First-principles data

| Compound | Symmetry | System | Theory | Remark | Result |
|---|---|---|---|---|---|
| VWCr<sub>2</sub> | Fm-3m, cubic | - | MACE-MPA-0 (machine-learned potential) | - | lowest optical phonon at the zone centre (negative if imaginary) 227.3 cm⁻¹ |
| In<sub>3</sub>Bi<sub>2</sub>SbS<sub>6</sub> | Cm, monoclinic | - | r2SCAN+rVV10 | - | formation energy -0.43 eV per atom |
| Sc2VO5 | I-4 | - | r2SCAN+rVV10 | - | largest spin moment on one atom 1.006 μB |
| (010)-oriented B<sub>4</sub>P<sub>2</sub>AsSb surface | Cm, monoclinic | 6.7 Å thick film | DFT-HSE06 | - | ionization potential 5.86 eV |
| (100)-oriented LaRhSn<sub>3</sub> surface | I4mm, tetragonal | 4.7 Å thick film | DFT-r2SCAN | - | work function 4.29 eV |
| Ba<sub>3</sub>LaTi<sub>4</sub>O<sub>12</sub> | P4/mmm, tetragonal | neutral vacant barium site (Va<sub>Ba</sub>) (site 2 of 3), supercell size: 40 atoms | DFT-PBEsol | - | mean outward shift of the defect site's first shell of neighbours 0.035 Å; largest shift of a host atom 0.214 Å |
| Ti<sub>5</sub>Ge<sub>3</sub> | P6<sub>3</sub>/mcm, hexagonal | gold on the germanium site (Au<sub>Ge</sub>), substituted fraction x = 1/12 | DFT-PBEsol | - | substitution energy 1.39 eV |
| Nb<sub>8</sub>RuAl<sub>3</sub>C<sub>4</sub> | Imm2, orthorhombic | tantalum on the niobium site (Ta<sub>Nb</sub>) (site 3 of 4), doped with 6.25% tantalum | DFT-PBEsol | - | density of states within about 0.4 eV of the Fermi level 0.416 states/eV per atom |
| Rb2NiCl5 | I4mm | (100) surface, 10.5 Å film | DFT (LDA) | - | ionization potential 6.30 eV |
| LaCo<sub>4</sub>Si | Cmmm, orthorhombic | - | DFT-PBEsol | - | net magnetic moment 0.48 μB per atom |
| GaAl<sub>2</sub>BAs<sub>4</sub> | R3m, rhombohedral | - | DFT-r2SCAN | - | lattice constant a 3.871 Å; lattice constant c 38.12 Å |
| Zr5Pb3Sb | P63/mcm | neutral Zr vacancy (7-fold site), 36-atom cell | BEEF-vdW | - | density of states within about 0.4 eV of the Fermi level 0.628 states/eV per atom |
| CoI3 | R-3 | sheet, 1 layer | DFT-PBEsol | - | hole mass (harmonic mean over directions) 5.799 m_e |
| (101)-oriented BaCaPb surface | P4/nmm, tetragonal | 17.8 Å thick film | HISS | - | ionization potential 3.90 eV |
| Fe<sub>14</sub>CoNi | I4/mmm, tetragonal | - | PBEsol+SOC | - | density of states within about 0.4 eV of the Fermi level 0.944 states/eV per atom; largest spin moment on one atom 2.411 μB; largest orbital moment on one atom, in size 0.073 μB |
| (001)-oriented MgGeN<sub>2</sub> surface | P2<sub>1</sub>/c, monoclinic | 8.3 Å thick film | DFT-PBEsol | - | surface energy 1.94 J/m² |
| V<sub>2</sub>CoAl | I4/mmm, tetragonal | neutral vacant aluminum site (Va<sub>Al</sub>), 32 atoms per supercell, pure elements as reference | MACE-MPA-0 (machine-learned potential) | - | formation energy 3.31 eV |
| Cd5ZnTe6 | R3 | Sb substituting for Te (site 3 of 4), 1 in 12 | B3LYP | doubtful: the k-mesh, or the interpolation on it, may be too coarse | calculated widest gap near the Fermi level 1.053 eV |
| RuPtNi2 | I-4m2 | (100) surface, 7.3 Å film | DFT-r2SCAN | - | work function 5.17 eV |
| RuRh<sub>2</sub> | I4/mmm, tetragonal | neutral vacant rhodium site (Va<sub>Rh</sub>), Ru-rich environment, 27 atoms per supercell | DFT-HSE06 | doubtful: it includes the strain energy of another functional's geometry | formation energy 2.96 eV |
| RbNbCl6 | R-3 | - | DFT (LDA) | doubtful | hole mass (harmonic mean over directions) 1.048 m_e |
| Ca2H3Br | P-3m1 | - | DFT-r2SCAN | - | formation energy -1.12 eV per atom |
| Ta<sub>2</sub>Nb<sub>4</sub>CN<sub>5</sub> | P-6m2, hexagonal | neutral native nitrogen interstitial (N<sub>i</sub>), 48 atoms per supercell, pure elements as reference | DFT-HSE06 | doubtful: it includes the strain energy of another functional's geometry | formation energy 2.32 eV |
| (100)-oriented La<sub>4</sub>YSn<sub>3</sub> surface | I4/mcm, tetragonal | 12.4 Å thick film | DFT-PBEsol | - | density of states within about 0.2 eV of the Fermi level 1.072 states/eV per atom |
| LaCuIrGe2 | I-4m2 | Pd substituting for Ir, 1 in 5 | MACE-MPA-0 (machine-learned potential) | - | substitution energy -0.59 eV |
| Ta<sub>6</sub>AlGe | Pm-3, cubic | lead on the aluminum site (Pb<sub>Al</sub>), substituted fraction x = 1/4 | DFT (LDA) | - | density of states within about 0.4 eV of the Fermi level 1.028 states/eV per atom |
| Mn2Pd6Ag | C2/m | (100) surface, 12.3 Å film | DFT-PBEsol | not the ground state | work function 4.51 eV |
| (010)-oriented Pd<sub>3</sub>Au<sub>4</sub>Cu surface | C2/m, monoclinic | 10.0 Å thick film | vdW-DF3-opt1 | doubtful: it includes the strain energy of another functional's geometry | surface energy 1.60 J/m² |
| (100)-oriented CaRhSi surface | P4/nmm, tetragonal | 14.3 Å thick film | TM | doubtful: it includes the strain energy of another functional's geometry | surface energy 1.47 J/m² |
| Sc<sub>2</sub>Mn<sub>3</sub>Al | R-3m, rhombohedral | - | DFT-HSE06 | - | density of states within about 0.4 eV of the Fermi level 0.535 states/eV per atom |
| (110)-oriented TiTaIn<sub>2</sub> surface | P4/mmm, tetragonal | 6.2 Å thick film | r2SCAN-L | - | work function 4.10 eV |
| Y3Co7Ni2 | C2/m | neutral Ni vacancy, 36-atom cell, from the pure elements | DFT-r2SCAN | - | formation energy 1.10 eV |